First-principles data

CoNiCu2 (P2/m), Zn substituting for Cu (next to 2 Co, 6 Cu and 4 Ni), 25% Zn
functional: AM05
N(E) within ~0.4 eV of E_F: 0.964 states/eV per atom
spin polarisation of the electronic states near the Fermi level: -49.00 %
net spin magnetization integrated over the cell: 3.286 μB
max. atomic spin moment m_s: 1.434 μB

C15 Pt2Ce, substitutional Ni impurity at the Pt site (Ni_Pt), 1 of 16 replaced
functional: r²SCAN+SOC
N(E) within ~0.4 eV of E_F: 0.963 states/eV per atom
net spin magnetization integrated over the cell: 7.829 μB
max. atomic spin moment m_s: 0.966 μB
maximum on-site orbital magnetic moment (absolute value): 0.192 μB

1T-ZrTe2 (No. 164), substitutional Pb impurity at the Zr site (Pb_Zr), dopant: Pb, 5.56%
functional: HSE06
N(E) within ~0.4 eV of E_F: 0.197 states/eV per atom

C11b PdTi2, substitutional Bi impurity at the Ti site (Bi_Ti), dopant: Bi, 5.56%
functional: PBEsol
N(E) within ~0.4 eV of E_F: 0.840 states/eV per atom

AlTa2Zr3C2 (No. 156), neutral missing Zr atom (v_Zr) (site 3 of 3), 32-atom simulation cell
functional: HSE06
N(E) within ~0.4 eV of E_F: 0.473 states/eV per atom

Pt5Se6Te4 (No. 156)
functional: r²SCAN+D3(BJ)
N(E) within ~0.4 eV of E_F: 0.301 states/eV per atom

RuWTa2 (No. 225), neutral Ru on the W site (Ru_W), 32-atom simulation cell
functional: WC
N(E) within ~0.4 eV of E_F: 0.527 states/eV per atom

AuPt3Sr2As4 (No. 115)
functional: optB86b-vdW
N(E) within ~0.4 eV of E_F: 0.396 states/eV per atom

Sn6AsTe3S2 (No. 12)
functional: HSE06
N(E) within ~0.4 eV of E_F: 0.266 states/eV per atom

xifengite (Fe5Si3), substitutional Ni impurity at the Si site (Ni_Si), 1 of 12 replaced
functional: PBEsol
N(E) within ~0.4 eV of E_F: 0.892 states/eV per atom
spin polarisation of the electronic states near the Fermi level: -33.90 %
net spin magnetization integrated over the cell: 32.34 μB
max. atomic spin moment m_s: 2.248 μB

Au5MgAs (No. 123), substitutional Ni impurity at the Au site (Ni_Au) (10-fold site), 1 of 20 replaced
functional: HSE06
N(E) within ~0.4 eV of E_F: 0.302 states/eV per atom

Ga2Pt2Ba (No. 139), neutral missing Ga atom (v_Ga), 25-atom simulation cell
functional: PBEsol
N(E) within ~0.4 eV of E_F: 0.510 states/eV per atom

Zr4N (Pm-3m)
functional: HSE06
N(E) within ~0.4 eV of E_F: 0.687 states/eV per atom

Nb3B2 (No. 127)
functional: vdW-DF3-opt1
N(E) within ~0.4 eV of E_F: 0.329 states/eV per atom

SrMoNiP2 (I-4m2)
functional: LDA
N(E) within ~0.4 eV of E_F: 0.516 states/eV per atom

Sn4AuNi2 (No. 166), substitutional Zn impurity at the Au site (Zn_Au), 1 of 4 replaced
functional: HSE06
N(E) within ~0.4 eV of E_F: 0.310 states/eV per atom